Q: What does r2SCAN ΔSCF give for an In atom (with a share of the trapped electrons; neighbours O at 2.09, 2.09 and 2.15 Å; nearest metal Ga at 2.62 Å; 3.93 Å from the defect) at interstitial H (charge -1; as a hydroxyl; nearest metals Ga at 2.2 Å, In at 2.5 Å, Zn at 2.6 Å, Ga at 2.7 Å and Ga at 2.8 Å) in InGaZnO4 quenched into the amorphous state at 3 K ps⁻¹ (remark: not checked against measurements; a learned potential made the glass; it may ionize in a larger cell; metals trap two of the electrons, and in HSE06 such forms are almost never as stable as charge +1; includes a lasting rearrangement of the glass; without the cell's charged background, about 0.2 eV higher per unit of positive charge)?
A: The core-electron binding energy shift ΔCEBE of In 3d from the In mean in the defect-free film is -0.69 eV.